DFT results

We ran r2SCAN on Y2Co3NiSi4 (P-4m2) and found that its average volume per atom is 15 Å3/atom.

We ran r2SCAN on TlHoO2 (R-3m) and found that its average volume per atom is 17 Å3/atom.